| crystal | space group | functional | result |
|---|---|---|---|
| Y2Ni15Zn2 | #166 | DFT-r2SCAN | states at the Fermi level per eV per atom of its element (Y 4d) 0.29; states at the Fermi level per eV per atom of its element (Ni 3d) 0.89; states at the Fermi level per eV per atom of its element (Zn 3d) 0.011 |
| Rb3LiCr2O8 | #164 | DFT-r2SCAN | nearest neighbours (Cr–O) 1.62 Å; nearest neighbours (Li–O) 2.28 Å; nearest neighbours (Rb–O) 2.78 Å |
| TaMoSe4 | #187 | r2SCAN+rVV10 | permittivity at 633 nm (ε1) 14; permittivity at 633 nm (ε2) 5.5 |
| CeZn3 | #63 | DFT-r2SCAN | mean Bader basin volume (Ce) 21.8 Å³; mean Bader basin volume (Zn) 18.4 Å³ |
| Cu2Mg7O9 | #2 | r2SCAN shifted to the HSE06 gap | refractive index at 589 nm (at 38° from a) 1.74; refractive index at 589 nm (at 52° from a) 1.86; refractive index at 589 nm (at 37° from c) 2.00 |
| IrSbTe | #29 | DFT-r2SCAN | energy of formation -0.48 eV/atom |
| Sr2ThS4 | #55 | r2SCAN+rVV10 | energy of formation -2.40 eV/atom |
| Ba2LaB18 | P4/mmm | DFT-r2SCAN | states at the Fermi level per eV per atom of its element (Ba 5d) 0.11; states at the Fermi level per eV per atom of its element (La 5d) 0.30; states at the Fermi level per eV per atom of its element (La 4f) 0.083; states at the Fermi level per eV per atom of its element (B 2p) 0.034 |